Calculated properties

YSc2N3 (space group Immm), +1% strain applied along the [100] axis; r²SCAN; lowest optical phonon at the zone centre (negative if imaginary) 140.1 cm⁻¹
TaNbC (space group P3m1); SevenNet-l3i5 (machine-learned potential); lowest optical phonon at the zone centre (negative if imaginary) 148.5 cm⁻¹
hexagonal-diamond Ge (space group P6_3/mmc), +0.5% strain applied along the [11-20] axis; PET-MAD-S 1.6 (machine-learned potential); lowest optical phonon at the zone centre (negative if imaginary) 60.27 cm⁻¹
FeSeS (space group Pmn2_1), ε_biax = +2.4% in the (100) plane; GGA-PBEsol; lowest optical phonon at the zone centre (negative if imaginary) 158.3 cm⁻¹
Ta3V3N4 (space group P4mm); PET-OMat-S (machine-learned potential); lowest optical phonon at the zone centre (negative if imaginary) 40.66 cm⁻¹
fluorite-type LaH2 (space group Fm-3m); optB88-vdW; lowest optical phonon at the zone centre (negative if imaginary) 790.8 cm⁻¹
zinc-blende InP (space group F-43m), +2% uniaxial strain along [111], other dimensions held; PET-MAD-S 1.6+D3(BJ) (machine-learned potential); lowest optical phonon at the zone centre (negative if imaginary) 286.5 cm⁻¹
1T-HfSe2, +1.2% shear deformation between [11-20] and [0001]; MACE-MPA-0+D3(BJ) (machine-learned potential); lowest optical phonon at the zone centre (negative if imaginary) 121.2 cm⁻¹
AlGa2As3 (space group P3m1); PET-OMAD-S (machine-learned potential); lowest optical phonon at the zone centre (negative if imaginary) 52.96 cm⁻¹
ordered PbZr0.5Ti0.5O3 (space group P4/mmm); r²SCAN+rVV10; lowest optical phonon at the zone centre (negative if imaginary) -187.2 cm⁻¹
Fe2CoPt3Ni2 (space group Pmm2); MACE-MPA-0 (machine-learned potential); lowest optical phonon at the zone centre (negative if imaginary) 89.13 cm⁻¹
Cu2PbGeS4 (space group I-4), +1.2% biaxial strain in the (001) plane; GGA-PBEsol; lowest optical phonon at the zone centre (negative if imaginary) 35.24 cm⁻¹